Simulation summary

formula & method & E − E$_{start}$ [eV] \\
\hline
Si: the Si(001) surface with 4 Ge added, structure f9ba50 & r2SCAN meta-GGA & -3.08 \\